DFT results

According to r2SCAN+rVV10, K3NpCl7 (Cm) has a m_h at 18° to the (001) plane normal of 49 m0.